Simulation summary

rev-vdW-DF2 predicts that the reaction C2* → 2 C* on Mo(110) (remark: not checked against measurements) has a ΔEr (each adsorbed species calculated separately) of 0.13 eV.

HSE06-D3(BJ)//r²SCAN+rVV10 predicts that the reaction O-H* + Ru(EtCp)2 → O-Ru(EtCp)* + EtCpH (Ru(EtCp)2 = bis(ethylcyclopentadienyl)ruthenium) at a full inhibitor layer of butyltrihydroxysilane (bound by Si(nBu)(OH)3 + H* → SiC4H11O2* + H2O; 2.8 per nm²), less one molecule per cell, on amorphous SiO2 surface bearing 4.1 OH groups per nm² (lateral cell area: 1.45 nm²) (remark: not checked against measurements; one patch of a glass that a learned potential made; the slab has a lower form) has an energy change of reaction from isolated reactants to adsorbed products of 0.52 eV.

r²SCAN+rVV10 predicts that the reaction Ru(chd)(CO)3 → Ru(chd)(CO)3* (between the inhibitors; Ru(chd)(CO)3 = tricarbonyl(1,3-cyclohexadiene)ruthenium) at a full inhibitor layer of bis(dimethylamino)dimethylsilane (bound by SiMe2(NMe2)2 → SiC6H17N2* + ½ H2; 1.9 per nm²) on clean Ru(0001) (lateral cell area: 1.57 nm²) (remark: not checked against measurements; the inhibitors move aside, over an unknown barrier) has an energy change of reaction from isolated reactants to adsorbed products of -1.96 eV.

RPBE//rev-vdW-DF2 gives the elementary step *SiHI → *SiI + *H on the Si/Ti-terminated (131) facet of TiSi2 (C54 structure, a < b < c) (remark: not checked against measurements; the surface itself rearranges) a ΔEr (each adsorbed species calculated separately) of 0.75 eV.